Computed values

When Al9 Cu4 Pt2 [R3, rhombohedral] is calculated with r²SCAN, the unit-cell parameter a is 7.226 angstrom and the c-axis length is 15.04 angstrom.
We ran HSE12s on the (10-10) surface of CrRh5 [P-62m] (16.0 Å film) and found that its work function is 4.15 eV.
When a (110) slab of ordered PdIn₀.₅Al₀.₅ (≈9-Å-thick layer) is calculated with rMS-RPBEl, the N(E) within ~0.2 eV of EF is 0.335 states/eV per atom.
When a (110) slab of Mn1 Ta2 W1 [P4/mmm, tetragonal] (slab thickness = 8.8 Å) is calculated with TASK (remark: doubtful: a missing or small moment may come from starting with too little spin, or none), the work function is 4.44 eV.
We ran r²SCAN on a neutral He interstitial in Mn2FeGa [P4/mmm] (32-atom cell, from the pure elements) (remark: doubtful: it relaxed to a cell whose proportions differ from the given one's by over 8%) and found that its ΔEf is 4.17 eV.
When a neutral Pd vacancy (5-fold site) in BaPd2GeAs [I4/mmm] (30-atom cell, from the pure elements) is calculated with GGA-PBEsol, the ΔEf is 1.66 eV.
When Mn3 Si4 [I4/mmm, tetragonal] is calculated with PBEsol+DMFT, the maximum dynamically screened moment of a d shell in the paramagnetic state is 0.439 μ_B, the largest instantaneous d-shell moment m_inst is 1.852 μ_B and the quasiparticle mass enhancement 1/Z is 1.385.
When a P dopant on a N site (next to 1 Al, 2 Ga and 1 Sc) in ordered Sc₀.₂₅Ga₀.₅Al₀.₂₅N [Amm2, orthorhombic] (1 in every 16 substituted) is calculated with r²SCAN, the calculated maximum bandgap in the neighbourhood of the Fermi energy is 2.195 eV and the calculated energy of the lowest unoccupied state relative to the highest occupied state is 2.195 eV.
When a Mn dopant on a Co site in L10 CoPt [P4/mmm, tetragonal] (Mn doping level: 12.5%) is calculated with GGA-PBEsol, the unit-cell parameter a is 2.667 angstrom, the c-axis length is 3.683 angstrom, the average distance from the dopant site to its 12 nearest neighbors is 2.665 angstrom and the atomic volume change ΔΩ/Ω0 is 1.153 %.
We ran SCAN+rVV10 on a Ge dopant on an Al site in Al1 F5 H2 K2 O1 [Cmcm, orthorhombic] (1 in every 4 substituted) (remark: doubtful: it includes the strain energy of another functional's geometry) and found that its substitution energy is 7.31 eV.
We ran PET-OMat-S (machine-learned potential) on Hf1 Pt7 [I4/mmm, tetragonal] and found that its bulk modulus K is 229 GPa.
We ran r²SCAN on a Ce dopant on a Ca site in brownmillerite-type C2A (1 in every 8 substituted) and found that its calculated maximum bandgap in the neighbourhood of the Fermi energy is 3.108 eV and its calculated energy of the lowest unoccupied state relative to the highest occupied state is 0.533 eV.
We ran r2SCAN+rVV10 on Co on a lattice site in V (vanadium metal) [Im3̄m, cubic] (1 in every 32 substituted) and found that its substitution energy is -0.55 eV.
When neutral antisite Al on the Ti sublattice in Al1 Au1 Mo1 Ti1 [Pmmm, orthorhombic] (32-atom supercell) is calculated with r²SCAN, the N(E) within ~0.4 eV of EF is 0.580 states/eV per atom.
When a (100) slab of Hg1 S3 Zn2 [Imm2, orthorhombic] (slab thickness = 7.8 Å) is calculated with DFT-LDA, the conduction band minimum below the vacuum level is 4.60 eV.
When Pd4Ag3 [I4/mmm] is calculated with SG4, the calculated Eg is 0.00 eV.
When a neutral N-site vacancy (next to 3 Al and 2 Sc) in Al2 N3 Sc1 [P6̄m2, hexagonal] (48-atom supercell) is calculated with DFT-LDA (remark: doubtful), the net spin magnetization integrated over the cell is 0.060 μ_B and the largest single-site spin moment (m_max) is 0.003 μ_B.
We ran rev-vdW-DF2 on C4 Ta1 Ti3 [Pm3̄m, cubic] and found that its N(E) within ~0.4 eV of EF is 0.263 states/eV per atom.
We ran MACE-MPA-0 (machine-learned potential) on a neutral As-site vacancy (site 3 of 3) in Al1 As3 Ga7 N5 [Cm, monoclinic] (32-atom cell, μi = μi(pure element)) and found that its ΔEf is 0.03 eV.
We ran r²SCAN on a neutral N-site vacancy (5-fold site) in B1 Mg2 N3 Zn1 [P6₃/mmc, hexagonal] (42-atom supercell) and found that its mean outward NN displacement Δr around the defect is -0.014 angstrom and its maximum atomic displacement in the host lattice is 0.054 angstrom.
We ran HSE on the (0001) surface of Co3Al4 [R-3m] (19.2 Å film) and found that its calculated Eg is 0.00 eV.
We ran rev-vdW-DF2 on Hf5IrNi2 [Fmmm] and found that its N(E) within ~0.4 eV of EF is 1.003 states/eV per atom.
When Pt on a lattice site in rhombohedral elemental antimony [R3̄m, rhombohedral] (1 in every 32 substituted) is calculated with GGA-PBEsol, the N(E) within ~0.4 eV of EF is 0.382 states/eV per atom.
We ran HSE on Si substituting for Al (site 1 of 4) in NiCu5Al4 [P3m1] (25% Si) and found that its N(E) within ~0.4 eV of EF is 0.248 states/eV per atom and its spin polarisation of the electronic states near the Fermi level is -6.42 %.
We ran HSE on a (100) slab of Co3 Pd1 [I4/mmm, tetragonal] (slab thickness = 7.2 Å) (remark: doubtful: the run may have ended in a false, metastable or unconverged electronic or spin state) and found that its N(E) within ~0.2 eV of EF is 0.254 states/eV per atom, its spin polarisation of the electronic states near the Fermi level is -18.95 % and its largest single-site spin moment (m_max) is 2.262 μ_B.
We ran N12-SX on a (112̄0) slab of Ir1 K1 Se2 [R3̄m, rhombohedral] (slab thickness = 7.7 Å) and found that its conduction band minimum below the vacuum level is 2.63 eV.
When Re substituting for Ti in 1T-TiS2 [P-3m1] (1 in 9) is calculated with r2SCAN+D3(BJ), the calculated energy of the lowest unoccupied state relative to the highest occupied state is 0.000 eV.
When a neutral F-site vacancy (site 2 of 3) in Ba1 F5 I1 Sn2 [Pmma, orthorhombic] (36-atom supercell) is calculated with r²SCAN, the maximum atomic displacement in the host lattice is 0.254 angstrom.
When a neutral native Ta interstitial in Ca3 N3 Ta1 [Cmcm, orthorhombic] (28-atom supercell) is calculated with HSE, the calculated energy of the lowest unoccupied state relative to the highest occupied state is 0.000 eV.
We ran BEEF-vdW on a neutral S-site vacancy (next to 2 Cd and 4 Sn) in Cd4 S5 Sn1 [I4/mmm, tetragonal] (50-atom supercell) and found that its N(E) within ~0.4 eV of EF is 0.102 states/eV per atom.
We ran DD-RSH-CAM on Ca2 O6 Sr1 Te1 [R3̄, rhombohedral] and found that its calculated maximum bandgap in the neighbourhood of the Fermi energy is 7.240 eV and its calculated energy of the lowest unoccupied state relative to the highest occupied state is 7.240 eV.
When a S dopant on a B site in NiB (nickel monoboride) [Cmcm, orthorhombic] (1 in every 12 substituted) is calculated with HSE, the N(E) within ~0.4 eV of EF is 0.244 states/eV per atom.